Simulation summary

Within ωB97X-D3(BJ), the gas-phase insertion pathway from TiBr4 + GeH2 to Ti(GeH2Br)Br3 is found to have a Ti-Br distance (reacting bond in the first reactant) of 2.30 Å, a Ti-Br Mayer bond order (reacting bond in the first reactant) of 1.24 and a Hirshfeld charge on the Ti in the first reactant of 0.30 e.